Simulation summary

Q: What does r²SCAN on r²SCAN+rVV10 geometries give for a Si atom (bonded to 2 H, and to 3 Cu of the surface) of intact adsorbed Si3H8 on bare Cu(111) surface (adsorbate coverage of 1.14 per nm²) (remark: partly dissociated, with a bond stretched by over 18%)?
A: The Bader effective charge of silicon in the ground state is 1.25 e, the q_Bader(Si) with the core hole (hole charge included) is 0.23 e and the Bader electron gain ΔN of the adsorbate in response to core ionization (overestimates the transferred charge) is 1.27.

Q: What does RPBE give for the Al-site vacancy at the Al-terminated surface of the Os2Al3-type Ru2Al3(101) slab (ideal surface with the energetically preferred termination) (remark: the same calculation in r2SCAN missed its lab check on pure metals' adatoms; this ideal face wouldn't be stable in equilibrium; uses lower magnetic states in which it wasn't relaxed)?
A: The Em (∥ [010]) is 1.07 eV, the diffusion activation energy parallel to [010], including the defect formation energy, for the stoichiometric crystal at 300 °C is 1.87 eV, the migration barrier across [010] is 1.62 eV and the E_f + Em, diffusion ⊥ [010], stoichiometric, 300 °C is 2.43 eV.